FeRhO3 [R-3] by r²SCAN+U -> density 6.57 g/cm³, energy above competing phases 45 meV/atom
Th11Os14Ta4B2O20 [P4/mmm], temperature: 1200 by PET-MAD, by classical dynamics at 300 K -> linear thermal expansion at 300 K in dynamics under a universal potential 9.0 10⁻⁶/K
SrMn2Co2Al2Si2 [P4mm], (001) surface by DFT-r2SCAN -> surface energy 1.1 J/m2
ZnScNb2N5 [Cm] by DFT-r2SCAN -> formation energy -1.1 eV/atom
MnF3 [C2/c] by HSE06+D3 (remark: the magnetic order is undecided) -> largest atomic moment 3.25 μB, magnetisation 0.00 T, lead of parallel spins over the best other order -1 meV per magnetic atom [experimental value: ordered moment = 4 μB (monoclinic, for Mn, neutron diffraction)]
NiScSe [I4/mmm] by r²SCAN+rVV10 -> magnetic moment 0.0 μB/atom
GdCuO3 [R-3c] by r²SCAN+U -> density 8.21 g/cm³, energy above competing phases 85 meV/atom
MoRe2Si [Fm-3m] by DFT-PBEsol -> volume 14 Å³/atom
GdCo [P6_3/mmc] by DFT-r2SCAN -> shear modulus 34 GPa, Young's modulus 89 GPa
TiNbCrMnNi [P4/mmm] by DFT-r2SCAN (remark: the magnetic order is undecided) -> largest atomic moment 3.13 μB, magnetisation 0.48 T, size of the spin polarisation at Fermi level 35 %, lead of parallel spins over the best other order 1 meV per magnetic atom
FeNi2Au [I4/mmm] by DFT-r2SCAN (remark: the magnetic order is undecided) -> magnetic moment 1.1 μB/atom
NaBaAlWO6 [P6_3mc], (10-10) surface by DFT-r2SCAN -> ionization potential 4.8 eV
Au2SnO4 [P2/m] by r²SCAN+rVV10 -> magnetic moment 0.0 μB/atom
Bi2Ni2S5 [P63/mmc] by r²SCAN+rVV10 -> magnetic moment 0.0 μB/atom
Bi2FePdO6 [Pc] by r²SCAN+U+rVV10 -> largest atomic moment 3.77 μB, magnetisation 0.00 T, lead of parallel spins over the best other order -86 meV per magnetic atom
BaCoInO4 [P1] by r²SCAN+U -> formation energy -2.0 eV/atom